{"formula": "reaction Rh(acac)(cod)* → Rh(acac)* + cod* on Rh(111) precovered with 10.2 Si per nm²", "case": "1.57 nm² cell, acac: acetylacetonate, cod: 1,5-cyclooctadiene", "xc": "RPBE//rev-vdW-DF2", "remark": "a bond is so stretched that an adsorbate may be little more than its pieces; an adsorbed state may be short-lived; the barrier may be far too high, as the path may not begin at the reactant's lowest pose; the surface itself rearranges; only an estimate, as no saddle converged", "transition-state energy relative to the adsorbed reactant [eV]": 1.75}